Calculated properties

Formula	System	Functional	R(Zn-As) in the transition-state geometry, new bond [Å]	R(C-In) in the transition-state geometry, new bond [Å]	R(Zn-C) in the transition-state geometry, bond broken [Å]	Minimum possible magnitude of the imaginary frequency at the saddle point [cm⁻¹]
clean InAs(001)-β2(2×4)	reaction Zn(C2H5)2(g) → ZnC2H5* + C2H5* (dissociative adsorption; ZnC2H5 goes to the As atom and C2H5 to the In atom) at a threefold atom at the trench's edge and the dimer atom that it bears (bare In and bare As), 2.96 nm² cell	r²SCAN+rVV10	2.51	2.40	2.22	32